Calculated properties

DFT (r2SCAN) run on Cs2AgAuBr5Cl (Fmm2) finished: mean distance from Br to its nearest neighbour = 2.499 Å
DFT (r2SCAN) run on RaI₃Br (P1) finished: mean distance from Br to its nearest neighbour = 3.053 Å